DFT results

- Hf6In5Sb [Cmmm], Tl substituting for In (site 2 of 3), 1 in 15: MACE-MPA-0 (machine-learned potential) substitution energy 0.54 eV
- MgPt2In [P4/mmm], Pb substituting for In, 1 in 8: hybrid DFT (HSE06) substitution energy 1.40 eV
- SrNi2Ge [P63/mmc], Cu on the Ni site (Cu_Ni), 1 out of 16: hybrid DFT (HSE06) substitution energy 0.25 eV
- tilasite (CaMgAsO4F), Ge on the As site (Ge_As), 1 out of 4: hybrid DFT (HSE06) substitution energy 1.87 eV
- Mg2AgGa8 [Cmmm], Sn substituting for Ga (site 3 of 3), 1 in 24: SOGGA (remark: doubtful: it includes the strain energy of another functional's geometry) substitution energy 0.09 eV
- delafossite LaCuO2 [R-3m], Eu on the La site (Eu_La), 1 out of 8: DFT (r2SCAN) substitution energy 1.33 eV
- HfZr2Ga2 [P4/mbm], Zn on the Ga site (Zn_Ga), 1 out of 12: DFT (r2SCAN) substitution energy 1.11 eV
- rock-salt YS [Fm-3m], Te substituting for S, 1 in 16: PET-OMat-S (machine-learned potential) substitution energy 2.05 eV
- Zn2SiF8 [C2/m], Cl on the F site (Cl_F) (2-fold site), 1 out of 24: TM (remark: doubtful: it includes the strain energy of another functional's geometry) substitution energy 4.01 eV
- Ba3ZrFe2O9 [P-3m1], Ca on the Ba site (Ca_Ba) (site 2 of 2), 1 out of 9: MS1 (remark: doubtful: it includes the strain energy of another functional's geometry) substitution energy -1.98 eV
- Sn3Ge2S5Se5 [P1], Te on the S site (Te_S) (site 2 of 5), 1 out of 10: MACE-MPA-0+D3(BJ) (machine-learned potential) substitution energy 0.71 eV
- Mg9Si5 [P63/m], Ga on the Si site (Ga_Si) (site 2 of 3), 1 out of 10: PET-MAD-S 1.6 (machine-learned potential) substitution energy 0.02 eV
- MgPt2Ga [P4/mmm], Ag on the Pt site (Ag_Pt), 1 out of 16: mBEEF (remark: doubtful: it includes the strain energy of another functional's geometry) substitution energy 1.70 eV
- CaSn3S4 [Cmmm], As on the S site (As_S) (next to 2 Ca and 4 Sn), 1 out of 16: SOGGA11 (remark: doubtful: it includes the strain energy of another functional's geometry) substitution energy 1.36 eV
- CoNiAs [F-43m], Pd on the Co site (Pd_Co), 1 out of 8: DFT (r2SCAN) substitution energy -0.09 eV
- Zr5NbCN5 [P4/mmm], Ta on the Nb site (Ta_Nb), 1 out of 4: MACE-MPA-0 (machine-learned potential) substitution energy 0.07 eV
- AuAg5In2 [Pbam], Cd on the Ag site (Cd_Ag) (site 3 of 3), 1 out of 20: DFT (r2SCAN) substitution energy 0.05 eV
- BaAu2Sn [P63/mmc], In on the Sn site (In_Sn), 1 out of 8: hybrid DFT (HSE06) substitution energy -0.01 eV
- Ag2SnSe2Te [Cm], P on the Te site (P_Te), 1 out of 6: DFT-PBEsol substitution energy 0.49 eV
- Mo3Zn [Pm-3n], Al on the Zn site (Al_Zn), 1 out of 8: DFT-PBEsol substitution energy -1.17 eV
- TaGe2 [P3212], Co on the Ge site (Co_Ge), 1 out of 18: optB86b-vdW (remark: doubtful: it includes the strain energy of another functional's geometry) substitution energy 0.64 eV
- SnSi5 [Cmc21], In on the Si site (In_Si) (site 2 of 5), 1 out of 30: DFT-PBEsol substitution energy 0.76 eV
- rutile SnO2 [P42/mnm], Te on the Sn site (Te_Sn), 1 out of 8: DFT (r2SCAN) (remark: doubtful) substitution energy 3.56 eV
- Sr3Nb4O12 [Im-3], Ta on the Nb site (Ta_Nb), 1 out of 8: PET-MAD-S 1.6 (machine-learned potential) (remark: doubtful) substitution energy -0.51 eV
- ZrTi2H4 [Fd-3m], W on the Ti site (W_Ti), 1 out of 16: hybrid DFT (HSE06) (remark: doubtful: it includes the strain energy of another functional's geometry) substitution energy 1.25 eV
- Ba2Pd4As3Bi [C222], Ag on the Pd site (Ag_Pd) (site 2 of 3), 1 out of 12: DFT-PBEsol substitution energy 0.57 eV
- Ba2AlTe4 [P21/m], Br on the Te site (Br_Te) (site 1 of 3), 1 out of 16: DFT (LDA) (remark: doubtful: it includes the strain energy of another functional's geometry) substitution energy -0.92 eV
- TaWMo14 [P4/mmm], Hf on the Mo site (Hf_Mo) (site 3 of 5), 1 out of 28: DFT (r2SCAN) substitution energy -0.40 eV
- Y5Se5S2 [C2/m], P substituting for S, 1 in 6: DFT-PBEsol substitution energy 1.66 eV
- rocksalt ZnO, Ca on the Zn site (Ca_Zn), 1 out of 27: optB88-vdW (remark: doubtful: it includes the strain energy of another functional's geometry) substitution energy -3.54 eV
- β-ZnP2 [P21/c], Al on the Zn site (Al_Zn) (site 1 of 2), 1 out of 8: DFT-PBEsol substitution energy 0.29 eV
- In6AlSb7 [I-4m2], Ge on the In site (Ge_In) (site 1 of 3), 1 out of 12: hybrid DFT (HSE06) (remark: doubtful: it includes the strain energy of another functional's geometry) substitution energy 1.31 eV